DFT results

[r2SCAN+U] As2FeO8Sr (C2/m, monoclinic): m_e*[010] = 8.5 m_e, electron effective mass along a direction 14° from [100] = 13 m_e, electron effective mass at 14° from the normal to the ab plane = 25 m_e
[r2SCAN+rVV10] Ca2MgSb2 (Cmc21, orthorhombic), 121Sb Mössbauer parameters: mean isomer shift δ with respect to InSb = 1.45 mm/s